amorphous oxide of In and Ga in the atomic ratio 1:5, Ga atom (bonded to 5 O; 2.55 Å from the defect) at an O vacancy (charge +2; the missing O was bonded to 1 In and 2 Ga; nearest metals In at 2.3 Å, Ga at 2.5 Å, Ga at 2.9 Å, Ga at 3.1 Å and Ga at 3.3 Å) by DFT-r2SCAN (remark: not checked against measurements; a learned potential made the glass; includes a lasting rearrangement of the glass; without the cell's charged background, about 0.2 eV higher per unit of positive charge; with the core hole its sign may differ) => Ga 1s binding energy shift in the initial-state approximation, relative to the Ga mean in the pristine film 0.46 eV, Ga 1s binding energy shift without final-state effects, relative to the same atom in the absence of the defect -0.31 eV
gaseous YMe2(OH), name: hydroxodimethylyttrium by binary-encounter-Bethe (BEB) theory on G0W0 levels//ωB97X-D3(BJ) (remark: not checked against measurements) => total EI cross section (70 eV) 14.5 Å², total EI cross section (100 eV) 14.0 Å², total EI cross section (200 eV) 10.9 Å², total EI cross section (500 eV) 6.38 Å², total EI cross section (1000 eV) 3.86 Å²
rock salt GaN with Mg on 25% of the cation sites and Ge on 25% of the cation sites, stress-free, one quasi-random Ga24Mg12Ge12N48 cell by DFT-r2SCAN (remark: not checked against measurements) => cell length a 4.232 Å
amorphous oxide of Ga and Zn in the atomic ratio 2:1, Zn atom (bonded to 4 O; 3.43 Å from the defect) at an O vacancy holding two H (charge 0; as two H on metals; the missing O was bonded to 2 Ga and 2 Zn; nearest metals Zn at 1.7 Å, Ga at 2.0 Å, Ga at 2.2 Å, Zn at 2.4 Å and Zn at 3.5 Å) by LAK on r2SCAN geometries (remark: such values missed their lab check; a learned potential made the glass) => ⁶⁷Zn NQCC (C_Q) 16.7 MHz
corundum (Al2O3), substitutional Cl on the O site paired with substitutional Ga on the Al site (Cl_O–Ga_Al), charge 0, spin 1/2, about C1 symmetry, nucleus: Al with 5 O at 1.78 to 2.00 Å and 1 Cl at 2.13 Å, 4.18 Å from the atom with the most spin by DFT-HSE06 (remark: this charge is never the stable one; the isotropic part lacks core polarization) => smallest-magnitude principal component of A(²⁷Al) 11.0 MHz, principal ²⁷Al hyperfine coupling of second-largest magnitude 11.2 MHz, largest-magnitude principal value of the ²⁷Al hyperfine tensor 13.1 MHz
a Si vacancy with added 3 H near the interface of pseudomorphic Si0.75Ge0.25 on Si(001), 3.4 Å into the Si0.75Ge0.25 from interface 1 by DFT-HSE06 (remark: one site in one model; not checked against measurements) => binding energy (positive if bound) relative to 3 separate atoms of interstitial H 8.3 Å into the Si0.75Ge0.25 (Fermi level at mid-gap of Si0.75Ge0.25) 6.50 eV, binding energy (positive if bound) relative to 3 separate atoms of interstitial H 8.3 Å into the Si0.75Ge0.25 (Fermi level at the CBM of Si0.75Ge0.25) 4.51 eV
amorphous CaMgSi2O6, reaction Ca-O + HF → Ca-F + H-O of one molecule with one Ca-O bond, at one 2.36 Å bond picked as typical, with the attacked Ca bonded to 6 O, and the leaving O to 1 Si, 1 Mg and 1 Ca at angles of 104° and 129° to the bond by transition-state theory on r2SCAN+rVV10 (remark: not checked against measurements; a learned potential made the glass; other bonds change too; may be several orders of magnitude too high; the search is unsure in glasses with a metal; rough, as the saddle's unstable mode wasn't resolved; the attacked bond doesn't fully break; no tunnelling or back reaction) => common logarithm of the rate constant in s⁻¹ at T = 25 °C, given a molecule neighboring the bond -1.6, log10 of the number of reactions per bond per second at 25 °C when equilibrated with the gas at 1 bar -1.6
MgO (space group Fm-3m), B on Mg's site next to F on O's site, charge +1, spin 1/2, about Cs symmetry, nucleus: Mg with 6 O at 2.04 to 2.11 Å and 1 B at 2.54 Å, 2.54 Å from the atom with the most spin, mean of 2 alike by DFT-HSE06 => ²⁵Mg quadrupolar coupling constant C_Q -1.38 MHz, quadrupole asymmetry parameter 0.23, atomic spin population (Voronoi partitioning) 0.006 electrons, site-projected net spin of s character (PAW sphere) 0.002 electrons